formula; case; functional; remark; hydrogen binding energy with respect to interstitial H 5.5 Å into amorphous La2O3 (positive = bound), Fermi level at the valence-band maximum of amorphous La2O3 [eV]; energy to release H to an interstitial site 5.5 Å into amorphous La2O3, Fermi level at mid-gap of amorphous La2O3 [eV]
defect complex of an oxygen vacancy and an added hydrogen atom near the a-La2O3/a-SiO2 heterointerface; a-La2O3 side of interface 1, d = 3.1 Å; DFT-r2SCAN; "one site in one model; a lower structure may be missing; the passivant doesn't stay bonded at the defect; includes a wider rearrangement of the stack; not checked against measurements"; 0.04; 0.04